DFT results

1. nickel iridium antimonide (NiIrSb2) [P-3m1], (10-10) slab, sites: 1: RPA, on RPBE's structures E_ads(H) from the RPA -0.41 eV
2. CdIn3GeN5 [P21]: DFT-r2SCAN ρ 6.83 g/cm³, decomposition energy (negative if stable) 6 meV/atom, cohesive energy 3.71 eV/atom